First-principles data

formula  space group  system  functional  remark  result
Zr₆IrTeSe  P-62c, #190  -  PBEsol  -  ΔH_f -0.80 eV atom⁻¹
ordered RbCl₀.₂I₀.₈  Immm, #71  (010)-oriented surface, film 10.8 angstroms in thickness  HSE06  -  ionisation energy 6.13 eV
tetragonal spinel GeCu₂O₄  -  point defect Mo_Cu, sublattice concentration 1/8  HSE12s  -  calculated max. energy gap near E_F 0.993 eV; calculated energy of the lowest unoccupied state relative to the highest occupied state 0.993 eV; total magnetic moment per cell 3 μB; largest local spin magnetic moment μ_spin 2.508 μB
CsRbLa₂O₄  P-6m2, #187  (11-20)-oriented surface, film 3.7 angstroms in thickness  r2SCAN  -  ionisation energy 3.10 eV
TaTi₂C₃  P-3m1, #164  -  HISS  -  density of states within about 0.4 eV of the Fermi energy 0.177 states/eV per atom
MgY₂Te₄  C2/m, #12  (010)-oriented surface, film 10.6 angstroms in thickness  LDA  doubtful: it includes the strain energy of another functional's geometry  surface energy γ 0.62 J/m^2
NiPtO₄  P2/m, #10  -  r2SCAN+rVV10  -  atomic volume 10.6 A^3/atom
Ta₄AlC₃ MAX phase  -  -  TM  -  density of states within about 0.4 eV of the Fermi energy 0.320 states/eV per atom
Sc2Co3Al  R-3m  Cd substituting for Al, 1 in 4  LDA  -  density of states within about 0.4 eV of the Fermi energy 1.273 states/eV per atom
HfSe₃  P2₁/m, #11  point defect Co_Se (site 1 of 3), sublattice concentration 1/24  BEEF-vdW  doubtful: it includes the strain energy of another functional's geometry  substitutional energy 1.70 eV
Pt₃TeS₄Se  -  point defect I_S (site 1 of 2) in a sheet, sublattice concentration 1/16  PBEsol  -  substitutional energy 0.67 eV
Li₂MgI₄  Cmmm, #65  point defect V_I[0] (5-fold site), 42 atoms per supercell  AM05  -  total magnetic moment per cell 1.001 μB; largest local spin magnetic moment μ_spin 0.087 μB
Hf₃Ti₂C₂N₃  Imm2, #44  (010)-oriented surface, film 4.5 angstroms in thickness  r2SCAN+SOC  doubtful: it includes the strain energy of another functional's geometry  surface energy γ 1.77 J/m^2
In3SnBi  C2/m  (001) surface, 10.6 Å film  PBEsol  -  density of states within about 0.2 eV of the Fermi energy 0.430 states/eV per atom
Sc₅SiSe₄  -  thin film exposing the (100) face, approximately 9 Å thick, {310} in cubic notation  HSE06  -  calculated band gap 0.00 eV
Mn2SnS6  C2/m  neutral Mn interstitial, 27-atom cell  BEEF-vdW  -  calculated energy of the lowest unoccupied state relative to the highest occupied state 0.000 eV